Simulation summary

DFT-HSE06 gives orthorhombic copper germanium sulphide (Cu2GeS3) in Imm2, No. 44 a density of states within about 0.4 eV of the Fermi level of 0.016 states/eV per atom.